DFT results

crystal, symmetry, case, method, remark, result
NiSn₄, "I4/mmm, No. 139", +2.4% equibiaxial strain in (001), MN15-L, -, DOS near E_F (about ±0.2 eV) 0.512 states/eV per atom
ZnZr₃N, "Pmmm, No. 47", -, r2SCAN, -, DOS near E_F (about ±0.2 eV) 0.552 states/eV per atom; ħω_p (directional average) 3.442 eV; directionally averaged resistivity–mean free path product 17.02 10⁻¹⁶ Ω m²
CoNiAl2, P4/mmm, -, PBEsol, -, DOS near E_F (about ±0.2 eV) 0.574 states/eV per atom; average Fermi velocity 3.634 10⁵ m/s
InB₄P₅, "Imm2, No. 44", -, OFR2, -, DOS near E_F (about ±0.2 eV) 0.048 states/eV per atom
Mo₃W₂Al, "P4/mmm, No. 123", -, LDA+SOC, -, DOS near E_F (about ±0.2 eV) 0.938 states/eV per atom
Cs₂WBr₆, "Fm-3m, No. 225", -, SCAN, "doubtful: a missing or small moment may come from starting with too little spin, or none", DOS near E_F (about ±0.2 eV) 1.369 states/eV per atom
Cu₂GeS₂Se, "Imm2, No. 44", +0.5% equibiaxial strain in (001), WC, -, DOS near E_F (about ±0.2 eV) 0.067 states/eV per atom
La₂Ni₂GeSi, "P-6m2, No. 187", -, PBEsol, -, DOS near E_F (about ±0.2 eV) 0.953 states/eV per atom; modulus of rigidity (Hill average) 28.66 GPa; Hill Young's modulus E_H 78.29 GPa; elastic stiffness coefficient c11 144.4 GPa; elastic stiffness coefficient c12 100.2 GPa; elastic stiffness coefficient c13 67.30 GPa
V₅Ru, "Cmmm, No. 65", -, HSE06, -, DOS near E_F (about ±0.2 eV) 0.689 states/eV per atom
ZrRuIrSi2, I-4m2, -, LDA, -, DOS near E_F (about ±0.2 eV) 0.426 states/eV per atom
AgYAl₄, "Immm, No. 71", -, SG4, -, DOS near E_F (about ±0.2 eV) 0.404 states/eV per atom
MoCu, P21/m, on the lattice of MoAg, HSE06, -, DOS near E_F (about ±0.2 eV) 0.422 states/eV per atom